First-principles data

We ran MS0 on FrOsF6 (R-3m) and found that its computed electronic band gap is 1.8 eV.
When Na2ZnSnCl6 (R3) is calculated with optB88-vdW, the computed electronic band gap is 2.8 eV.
We ran HSE06 hybrid DFT on Mo2Ta3Ti (P4/mmm) and found that its computed electronic band gap is 0.0 eV.
When PtS3SeW (P3m1) is calculated with MS0, the computed electronic band gap is 0.0 eV.
When AlHfPd2 (P4/mmm) (at the lattice parameters of MgHfPd2) is calculated with HSEsol, the computed electronic band gap is 0.0 eV. In the lab, unstrained AlHfPd2 (L2_1, Fm-3m) shows a band gap of 0 eV (a metal, no gap).
We ran SOGGA on CMgScSnTi (Pmmm) (ε_[010] = +0.75%, uniaxial) and found that its computed electronic band gap is 0.0 eV.
When Ba4FN3 (Pm-3m) is calculated with HSE06 hybrid DFT, the computed electronic band gap is 0.0 eV.
When Mg4N6NbTa (C2) is calculated with optB88-vdW, the computed electronic band gap is 1.2 eV.
When Be2Zn2STe3 (Pm) is calculated with M06-SX, the computed electronic band gap is 2.1 eV.
We ran TASK on Ge3Si (P-4m2) (at 2 GPa) and found that its computed electronic band gap is 1.0 eV.
When BaBi2Hf (R-3m) (-1% equibiaxial strain in (0001)) is calculated with DFT (PBEsol), the computed electronic band gap is 0.0 eV.
We ran vdW-DF3-opt1 on InNTi3 (Pm-3m) (+1% equibiaxial strain in (001)) and found that its computed electronic band gap is 0.0 eV.
When Ge4SeSn2Te5 (P3m1) is calculated with DD-r2SCANH, the computed electronic band gap is 0.6 eV.
We ran DFT (PBEsol) on monoclinic Ge2In2O7 and found that its computed electronic band gap is 2.0 eV. When Ge2In2O7 (C2/m) is measured, the band gap is 4.43 eV.
When thortveitite-type Ge2O7Sc2 is calculated with EV93, the computed electronic band gap is 4.7 eV.
We ran HSE12s on AuPtVW (Pmmm) (at the lattice parameters of VWRhPt) and found that its computed electronic band gap is 0.0 eV.